Compound; Symmetry; System; Functional; Result
As2Ga3P; P3m1, trigonal; -; DFT-LDA; "cell length a 3.915 Å; lattice constant c 19.18 Å"
AlCu2GaO4; P-3m1, trigonal; Si dopant on a Ga site, 1 in 4; GGA-PBEsol; "cell length a 2.889 Å; lattice constant c 11.45 Å; ⟨dNN⟩ (dopant site, 6-fold coordination) 1.824 Å; relative change in volume per atom -0.805 %"
Li2PtOsO6; R-3; -; GGA-PBE; "cell length a 5.137 Å; lattice constant c 13.35 Å"
Ge6HfTa2; C222, orthorhombic; -; r²SCAN; "cell length a 5.013 Å; lattice constant b 8.642 Å; lattice constant c 6.830 Å; volumetric mass density 10.96 g/cm^3; average nearest-neighbour interatomic distance 2.676 Å; closest atom–atom distance 2.653 Å"